{"compound": "monoclinic Zn₂Sn₂As₃N", "space_group": "C2", "method": "HSE06 hybrid DFT", "theoretical Eg^dir [eV]": 0.28, "bandgap calculated with spin–orbit coupling (SOC) [eV]": 0.25}
{"compound": "rhombohedral Ba₃ZnO₄", "space_group": "R3̄c", "method": "r2SCAN+rVV10", "theoretical Eg^dir [eV]": 2.53}
{"compound": "orthorhombic BaSm₂Se₄", "space_group": "Pnma", "method": "HSE06 hybrid DFT", "remark": "4f levels left out", "theoretical Eg^dir [eV]": 2.07, "bandgap calculated with spin–orbit coupling (SOC) [eV]": 1.98}
{"compound": "HgGaSbTe", "space_group": "Pmn21", "method": "HSE06 hybrid DFT", "theoretical Eg^dir [eV]": 0.25, "bandgap calculated with spin–orbit coupling (SOC) [eV]": 0.00, "calculated density [g/cm³]": 6.77, "ΔE vs. competing phases [meV/atom]": -1}
{"compound": "monoclinic Sr₂BeO₃", "space_group": "C2/c", "method": "HSE06 hybrid DFT", "theoretical Eg^dir [eV]": 5.33}
{"compound": "orthorhombic OF₂", "space_group": "Pnma", "method": "HSE06 hybrid DFT", "theoretical Eg^dir [eV]": 5.63}
{"compound": "trigonal Li₂SnI₆", "space_group": "P3̄1m", "method": "HSE06 hybrid DFT", "theoretical Eg^dir [eV]": 1.53}
{"compound": "tetragonal NaNdO₂", "space_group": "I4₁/amd", "method": "HSE06 hybrid DFT", "remark": "4f levels left out", "theoretical Eg^dir [eV]": 4.97, "bandgap calculated with spin–orbit coupling (SOC) [eV]": 4.87}
{"compound": "MgCdZn2Te4", "space_group": "I-42m", "method": "HSE06 hybrid DFT", "theoretical Eg^dir [eV]": 2.15, "bandgap calculated with spin–orbit coupling (SOC) [eV]": 1.85, "calculated density [g/cm³]": 5.09, "ΔE vs. competing phases [meV/atom]": 14}
{"compound": "antifluorite Li₂O", "method": "r2SCAN meta-GGA", "theoretical Eg^dir [eV]": 6.21}
{"compound": "LuAlO3", "space_group": "Pnma", "method": "r2SCAN meta-GGA", "theoretical Eg^dir [eV]": 6.77}
{"compound": "rhombohedral CdCN₂", "space_group": "R3̄m", "method": "DFT (PBEsol)", "theoretical Eg^dir [eV]": 2.39}
{"compound": "trigonal AlGeO₃", "space_group": "P3̄1m", "method": "HSE06 hybrid DFT", "theoretical Eg^dir [eV]": 5.04, "bandgap calculated with spin–orbit coupling (SOC) [eV]": 5.04, "calculated density [g/cm³]": 4.21, "ΔE vs. competing phases [meV/atom]": 6}
{"compound": "tetragonal CrGeSbO₆", "space_group": "P4₂nm", "method": "r2SCAN+U+rVV10", "theoretical Eg^dir [eV]": 2.65, "bandgap calculated with spin–orbit coupling (SOC) [eV]": 2.48}
{"compound": "AgC2S2O6F6", "space_group": "P-1", "method": "HSE06 hybrid DFT", "theoretical Eg^dir [eV]": 2.22}
{"compound": "orthorhombic Sr₄CoTaO₈", "space_group": "Cmmm", "method": "r2SCAN+U", "theoretical Eg^dir [eV]": 2.44}